Simulation summary

Compound; Case; Theory; Remark; Result
alpha-Al₂O₃; defect pair of interstitial oxygen and substitutional silicon on the aluminum site, charge -1, atom: O with 4 Al at 1.86 to 1.97 Å and 3 O at 2.16 to 2.28 Å, part of the defect; DFT-r2SCAN; -; "ground-state Bader charge of O -1.66 e; O Bader charge variation ΔQ with respect to the perfect lattice 0.01 e"
amorphous SiO2 with 4.1 OH per nm²; "O atom (in a molecule with no bond to the surface; bonded to C and Si; accepting an H bond from O; one of 2 alike) of intact adsorbed SiPh(OMe)3, coverage 0.69 per nm²"; r²SCAN on r²SCAN+rVV10 geometries; "one small patch, and a learned potential made the glass; the surface is metastable, as it has a lower form"; "ground-state Bader charge of O -1.39 e; Bader atomic charge q(O) in the core-hole final state, hole charge counted -0.79 e; extra electrons in the adsorbate's Bader volumes with the core hole relative to the ground state (overestimate of charge transfer) 0.07; highest minus lowest initial-state O 1s core-level shift (CLS) among like atoms 0.07 eV"
pristine (1̄11) facet of m-HfO₂; O atom (bonded to H and C, and to Hf of the surface) of intact adsorbed acetic acid, surface concentration Γ = 0.76 nm⁻²; r²SCAN on r²SCAN+rVV10 geometries; at best metastable, as a reacted form is lower; "ground-state Bader charge of O -1.16 e; Bader atomic charge q(O) in the core-hole final state, hole charge counted -0.76 e; extra electrons in the adsorbate's Bader volumes with the core hole relative to the ground state (overestimate of charge transfer) 0.26"